compound  system  functional  remark  result
non-crystalline InGaZnO4  O atom (bonded to 1 In, 1 Ga and 2 Zn at 1.85 to 2.23 Å), defect-free, quenched sample 4  HSE06 on r2SCAN geometries  such values missed their lab check; a learned potential made the glass  ¹⁷O quadrupole coupling C_Q (eQV_zz/h) 2.35 MHz
a-InGaZnO (In:Ga:Zn = 2:1:1)  O atom (bonded to 1 In, 1 Ga and 1 Zn; 2.92 Å from the defect) at interstitial H (charge +1; as a hydroxyl; nearest metals Zn at 2.5 Å, In at 2.5 Å, In at 2.6 Å, Ga at 2.7 Å and In at 3.1 Å)  DFT-r2SCAN  such values missed their lab check; a learned potential made the glass  ¹⁷O quadrupole coupling C_Q (eQV_zz/h) 3.94 MHz; η (EFG) 0.51